NaPbIn2I6 in R3 was studied in r²SCAN+rVV10, where its cell volume per atom equals 40.5 Å³/atom. FeP3 in P-1 was studied in r2SCAN, where its cell volume per atom equals 13.7 Å³/atom. Within r2SCAN, AlV₁₅ in Pm3̄m is found to have a cell volume per atom of 13.5 Å³/atom. Cr₅Li₂O₁₆P₄ in P1̄ was studied in r²SCAN+U, where its cell volume per atom equals 12.0 Å³/atom.